First-principles data

[WC] CoGe2 in Cmce, (001)-plane biaxial strain: +0.75%: average DOS within approximately ±0.4 eV of the Fermi level = 0.464 states/eV per atom
[DFT-LDA] CuPt4 in Fmmm: average DOS within approximately ±0.4 eV of the Fermi level = 1.290 states/eV per atom